Calculated properties

| Compound | Space group | Theory | Electron effective mass m* [m_0] |
|---|---|---|---|
| rhombohedral CdMgO₆Sn₂ | R3 | PBEsol | 0.22 |
| tetragonal Li₃O₄P | I-42m | r²SCAN | 0.62 |
| trigonal As₂O₆Ra | P-31m | HSE06 | 0.39 |
| monoclinic BeCd₄Te₆Zn | Cm | EV93 | 0.13 |